## Cu2MgO3 (Pmmn)
r2SCAN meta-GGA results
magnetic moment per atom: 0.00 μB per atom

## herbertsmithite (Cu3Zn(OH)6Cl2)
r2SCAN meta-GGA results
magnetic moment per atom: 0.00 μB per atom

## LiGdSe2 (R-3m)
r2SCAN meta-GGA results
magnetic moment per atom: 0.00 μB per atom

## V2S (P4/nmm)
r2SCAN+rVV10 results
magnetic moment per atom: 0.00 μB per atom

## MnGaAl3 (Imma)
r2SCAN meta-GGA results
magnetic moment per atom: 0.00 μB per atom

## Y5Ge2O12 (C2/m)
r2SCAN meta-GGA results
magnetic moment per atom: 0.05 μB per atom

## AgCrP2Se6 (C2)
r2SCAN+rVV10 results
magnetic moment per atom: 0.30 μB per atom

## alpha-AgCuPO4
r2SCAN meta-GGA results
magnetic moment per atom: 0.00 μB per atom

## Li3RuO4 (P2/c)
r2SCAN meta-GGA results
magnetic moment per atom: 0.00 μB per atom

## Ba2CuHgO4 (Hg1201) (P4/mmm)
r2SCAN meta-GGA results
magnetic moment per atom: 0.00 μB per atom

## Pd2O2F3 (C2/c)
r2SCAN meta-GGA results
magnetic moment per atom: 0.00 μB per atom

## Ag4CuF5 (I4/m)
r2SCAN meta-GGA results
magnetic moment per atom: 0.00 μB per atom

## CsFe3(SeO3)2F6 (P-3m1)
r2SCAN+U results
magnetic moment per atom: 0.28 μB per atom

## Ca2Ru3O8 (C2/m)
r2SCAN meta-GGA results
magnetic moment per atom: 0.00 μB per atom

## SrSc3(BO3)4 (R32)
r2SCAN meta-GGA results
magnetic moment per atom: 0.05 μB per atom

## NbVO4 (C2/m)
r2SCAN+U results
magnetic moment per atom: 0.00 μB per atom

## LaMoO4 (C2/c)
r2SCAN+U results
magnetic moment per atom: 0.00 μB per atom

## KPuO2(CO3) (P63/mmc)
r2SCAN meta-GGA results
magnetic moment per atom: 0.00 μB per atom

## LaCrTeO6 (P-31c)
r2SCAN+U results
magnetic moment per atom: 0.00 μB per atom

## Ag3FeV2O8 (C2/c)
r2SCAN+U results
magnetic moment per atom: 0.00 μB per atom

## YCrWO6 (Pna21)
r2SCAN+U results
magnetic moment per atom: 0.00 μB per atom

## NH4Ni(HCO2)Cl2 (C2/c)
r2SCAN+U+rVV10 results
magnetic moment per atom: 0.17 μB per atom

## FeSn2(BO3)2 (C2/m)
r2SCAN+U+rVV10 results
magnetic moment per atom: 0.00 μB per atom

## alpha-manganese tetrafluoride
r2SCAN+U results
magnetic moment per atom: 0.00 μB per atom